Calculated properties

At the RPBE//rev-vdW-DF2 level, the reaction Ir(C2H4)2(Cp)* → Ir(cyclo[CCHCHCHCH])(C2H4)2* + H* on Ir(111) precovered with 3.7 NH per nm² (supercell area of 1.61 nm²) (remark: the layer has a lower arrangement that the search missed; the layer rearranges into a lower form than its reference; the search may have missed a lower arrangement of the layer) shows a transition-state energy relative to the adsorbed reactant of 0.88 eV. At the r2SCAN+rVV10//rev-vdW-DF2 level, the reaction NH3* → NH2* + H* on Si/Ti-terminated Ti5Si3(0001) (remark: the same calculation in rev-vdW-DF2 missed its lab check; run without spin, with rev-vdW-DF2's change with spin added; the program warned about an electronic state) shows a transition-state energy relative to the adsorbed reactant of 0.74 eV and an apparent activation energy relative to the gas-phase reactant of -0.63 eV. According to LAK on r2SCAN geometries, an In atom (bonded to 6 O; 3.40 Å from the defect) at interstitial H (charge -1; as H on metal; nearest metals Ga at 1.5 Å, In at 2.5 Å, Ga at 2.6 Å, Ga at 3.1 Å and In at 3.4 Å) in amorphous In-Ga-O with In:Ga = 2:1 (remark: such values missed their lab check, which had only other elements; a learned potential made the glass; usually not the lowest form at this charge; includes a lasting rearrangement of the glass; the sign means little, as η is near 1) has a ¹¹⁵In NMR quadrupolar coupling parameter C_Q of 230 MHz. According to RPBE//rev-vdW-DF2, CN* → C* + N* on Pt(111) (remark: the saddle has no imaginary mode on a rigid slab; a much lower path may exist) has a transition-state energy relative to the adsorbed reactant of 1.85 eV. According to HSE06, interstitial O near the a-Al₂O₃/a-SiO₂ interface (4.7 Å from interface 1 in a-Al₂O₃, coordinated by 2 Al and 1 O in the +1 charge state and by 3 Al in the -2 charge state) (remark: one site in one model; includes a wider rearrangement of the stack; the defect moves or rebonds away from this site; not converged with the cell's size; its depth differs with its charge; this method missed its lab check) has a U_eff = E(q+1) + E(q−1) − 2E(q) at q = -1 of -0.93 eV. At the harmonic transition-state theory on rev-vdW-DF2 level, cleavage of Si₂Cl₆* to 2 SiCl₃* on Si-terminated Mo₃Si(110) at 3.0 PF₃ nm⁻² precoverage (supercell area of 1.35 nm²) (remark: this method missed its lab check on clean surfaces' barriers; the layer rearranges into a higher form than its reference, and a lower one may exist; only an estimate, as no saddle converged; may be too fast, as any rise to the separated fragments isn't counted) shows a base-10 logarithm of the forward reaction rate constant in s⁻¹ at 200 °C of 6.2, a base-10 logarithm of the forward reaction rate constant in s⁻¹ at 300 °C of 7.3 and a base-10 logarithm of the forward reaction rate constant in s⁻¹ at 400 °C of 8.1. According to HSE06//r2SCAN+rVV10, the reaction O(surface) + 2 HCl(g) → 2 Cl(surface) + H2O(g) on initially bare (110)-oriented rutile GeO₂ after replacement of 2.8 × 10¹⁴ O atoms/cm² with 2 Cl per atom removed (1.07 nm² supercell) (remark: not checked against measurements; sensitive to the slab's thickness) has an integral reaction energy at this coverage, averaged from zero coverage of -0.77 eV and an incremental reaction energy, averaged from 1.9 per nm² up to this coverage of -0.50 eV. According to HSE06+D3(BJ)//r2SCAN+rVV10, an Ag adatom on bare InP(110) (remark: the same calculation in r2SCAN+rVV10 missed its lab check on metal adatoms) has an adatom binding energy relative to the free atom (negative = bound) of -1.785 eV. At the r2SCAN level, Ag hopping along the coincidence-site interface of Cu(111) with Si-terminated cubic 3C-SiC(111) (coincidence-site match of 13:9 surface cells, θ = 13.9°, SiC strain -1.4%, -1.4%) (remark: this method missed its lab check; an idealized interface) shows a Q along [-101] (formation + migration) of 1.55 eV, a Q along [1-21] (formation + migration) of 1.55 eV, an activation energy in the easiest direction minus the bulk value of -0.25 eV and a lowest grain-boundary diffusion activation energy relative to bulk, including the segregation energy of -0.33 eV. According to DD-r2SCAN, Al-site Pt in alpha-Al₂O₃ (No. 167) (total magnetic moment 1 μB for q = -4 and 0 μB for q = -5) (remark: it has rearranged away from the named sites; one charge is never the lowest (negative U); the same atoms are lower as another defect; an unsure charge correction; one vibration describes it poorly; such values missed their lab check) has a Huang–Rhys factor S for relaxation in charge state -4 from the geometry of charge state -5 of 41, an effective phonon energy at charge -4, -4/-5 configuration coordinate of 43 meV, a Huang–Rhys factor S for relaxation in charge state -5 from the geometry of charge state -4 of 47, an effective phonon energy at charge -5, -4/-5 configuration coordinate of 50 meV and a full width at half maximum of the emission band at 0 K for hole capture at charge -5 of 0.51 eV. At the r2SCAN level, GaAlAs2 (P-4m2) with Zn on 3.12% of the Ga sites (3.4×10²⁰ cm⁻³) (ordered alloy, periodic array of neutral dopants, at the undoped r2SCAN lattice, no spin-orbit coupling) (remark: the same calculation in HSE06 missed its lab check) shows a theoretical band-gap change ΔEg for jellium hole doping of the pure host to the same carrier concentration of 0.007 eV, an increase in the optical gap ΔEg,opt (undoped host, equal hole density in jellium) of 0.173 eV, a m*_opt (undoped host + jellium, same hole concentration) of 0.469 m₀ and an unscreened ħω_p (undoped host, same hole concentration in jellium) of 1.00 eV. At the harmonic transition-state theory on r2SCAN+rVV10//rev-vdW-DF2 level, the elementary step SiH₃Cl* → SiH₂Cl* + H* on tetragonal WSi₂(112) (Si termination) with N(CH₃)₂ pre-adsorbed at 4.0 per nm² (supercell area of 1.24 nm²) (remark: the same calculation in rev-vdW-DF2 missed its lab check on clean surfaces' barriers) shows a base-10 logarithm of the forward reaction rate constant in s⁻¹ at 200 °C of 5.0, a base-10 logarithm of the forward reaction rate constant in s⁻¹ at 300 °C of 6.1, a base-10 logarithm of the forward reaction rate constant in s⁻¹ at 400 °C of 6.9, a log10 of the reverse rate coefficient in s⁻¹ per surface site at 300 °C, for unit coverages of the reacting species of 1.0 and a log10(sr) at 300 °C, with sr the reactive sticking coefficient without blocking by the layer of -6.6. At the r2SCAN level, a Zn atom (bonded to 4 O; 3.88 Å from the defect) at an O vacancy with one H 3.9 Å away (charge -1; as H on metal; the missing O was bonded to 3 Ga; the metals nearest to the vacant site are Ga at 1.3 Å, Ga at 1.5 Å, Zn at 1.8 Å, Zn at 3.2 Å and Zn at 3.3 Å) in amorphous Ga-Zn-O with Ga:Zn = 1:1 (remark: not checked against measurements; a learned potential made the glass; metals trap two of the electrons; without the cell's charged background, about 0.2 eV higher per unit of positive charge; with the core hole its sign may differ) shows an initial-state zinc 1s core-electron binding energy minus its mean value in the film without defects of -0.01 eV and an initial-state chemical shift of the Zn 1s XPS binding energy from the same atom's defect-free value of -0.17 eV. At the r2SCAN+rVV10 level, one N2 molecule in Hf₂Si₂O₅N₂ in the amorphous state (at one cell's bottleneck, in a ring of 1 Hf, 5 Si, 4 N and 2 O atoms, centred 2.15 Å from the nearest atom of the undisturbed glass, closest contact N to O 2.32 Å) (remark: not checked against measurements; a learned potential made the glass; for the intact gas, which may also react with the glass) shows a permeation activation energy EP (maximum along the most favorable pathway through the glass, measured from the free gas) of 2.50 eV, a diffusion barrier (highest point on the lowest-barrier path through the glass, relative to the lowest-energy site) of 2.24 eV and a ΔZPE (permeation barrier) of 0.07 eV. At the DD-PBE0 on HSE06 geometries level, a pair made of a C self-interstitial and C-site S in 4H-SiC (4H polytype, charge +1, spin 1/2, on the hexagonal site of C, about C1 symmetry, nucleus: Si with 4 C at 1.73 to 1.89 Å, 1.73 Å from the atom with the most spin) (remark: the isotropic part lacks core polarization) shows a ²⁹Si Fermi contact term of 24.5 MHz and an anisotropic ²⁹Si hyperfine constant b (A∥ = a + 2b) of 1.14 MHz. According to r2SCAN, an O atom (bonded to 2 In and 2 Zn; 3.83 Å from the defect) at an O vacancy (charge +2; the missing O was bonded to 4 Zn; nearest metals Zn at 1.9 Å, Zn at 2.1 Å, Zn at 2.4 Å, Zn at 2.9 Å and Zn at 2.9 Å) in amorphous In-Zn-O with In:Zn = 1:3 (remark: such values missed their lab check; a learned potential made the glass) has a ¹⁷O NMR quadrupolar coupling parameter C_Q of -3.43 MHz and a quadrupole asymmetry parameter η of 0.61.